First-principles data

PET-OMat-S (machine-learned potential) predicts that rhombohedral ScRbTe2 (R-3m) has a bulk modulus of 29 GPa.
HSE06 hybrid DFT predicts that trigonal AlIn2NAs2 (P3m1) has a bulk modulus of 78 GPa.
rVV10 gives SiC2O4 (C2/c) a bulk modulus of 16 GPa.
PET-OMAD-S (machine-learned potential) gives rhombohedral PtNb3Hf2 (R-3m) a bulk modulus of 158 GPa.
DFT-LDA gives cubic PbOsNbLi (F-43m) a bulk modulus of 176 GPa.
HISS gives tetragonal MoCs2Br5 (P4/mmm) (remark: not the ground state) a bulk modulus of 11 GPa.
DFT (PBEsol) gives hexagonal Cu2La2SbP (P-6m2) a bulk modulus of 93 GPa.
DFT (PBEsol) predicts that trigonal ordered InP0.75Sb0.25 (P3m1) has a bulk modulus of 58 GPa.
SevenNet-0 (machine-learned potential) gives rhombohedral TiBi2ZnO6 (R3) a bulk modulus of 79 GPa.
MACE-MPA-0 (machine-learned potential) gives trigonal Ga4SrBaO8 (P-31m) a bulk modulus of 87 GPa.
As measured, CdF2 (Fm-3m) has a bulk modulus of 100.56 GPa (fluorite, 295 K, isothermal, ultrasonic pulse). PET-OMAD-S (machine-learned potential) gives cubic cadmium fluoride a bulk modulus of 106 GPa.
PET-MAD-S 1.6 (machine-learned potential) predicts that tetragonal TiZrSb (P4/nmm) has a bulk modulus of 104 GPa.
HSE06 hybrid DFT predicts that cubic Al8Pt3Hg (Pm-3m) has a bulk modulus of 100 GPa.
DFT (PBEsol) predicts that cubic SnBa2SbO6 (Fm-3m) has a bulk modulus of 144 GPa.
DFT (PBEsol) predicts that cubic GaRhRuGe (F-43m) has a bulk modulus of 221 GPa.
PET-OMat-S (machine-learned potential) gives hexagonal AuTi3N (P6_3/mmc) a bulk modulus of 152 GPa.
DFT (PBEsol) gives monoclinic Al2Na2STeSe2 (C2) a bulk modulus of 29 GPa.
DFT (PBEsol) predicts that BaAuZnIn (R3m) has a bulk modulus of 49 GPa.
PET-MAD-S 1.6 (machine-learned potential) gives PdGa2 (I4/mcm) a bulk modulus of 103 GPa.
PET-MAD-S 1.6 (machine-learned potential) predicts that Ga2Al5P4Bi3 (R3m) has a bulk modulus of 59 GPa.
DFT-LDA predicts that monoclinic NaS2F2 (C2/m) has a bulk modulus of 41 GPa.
PBE0+SOC predicts that rhombohedral Ag3NO3S (R3c) has a bulk modulus of 27 GPa.
HSE06 hybrid DFT predicts that tetragonal Ni2CoRuSi8 (P4/mmm) has a bulk modulus of 189 GPa.
DFT (PBEsol) predicts that monoclinic NbTaGa2O8 (Cm) has a bulk modulus of 185 GPa.
DFT (PBEsol) gives Ge2Si2C (R3m) a bulk modulus of 96 GPa.
DFT (PBEsol) predicts that tetragonal Pd3RhSc4 (P4/mmm) has a bulk modulus of 130 GPa.
DFT (PBEsol) predicts that tetragonal Al2PdIr2FeTi2 (P-4m2) has a bulk modulus of 217 GPa.
DFT (PBEsol) predicts that monoclinic SnCd2K2Te4 (C2/m) has a bulk modulus of 21 GPa.
SevenNet-l3i5 (machine-learned potential) predicts that tetragonal HfCs2Cl4Br2 (I4/mmm) has a bulk modulus of 9 GPa.
MACE-MPA-0 (machine-learned potential) gives tetragonal CdZr4 (I4/mmm) a bulk modulus of 85 GPa.
DFT (PBEsol) predicts that orthorhombic HfLaC (Pmmn) has a bulk modulus of 48 GPa.
PET-OMat-S (machine-learned potential) predicts that trigonal In2AuCu2 (P3m1) has a bulk modulus of 82 GPa.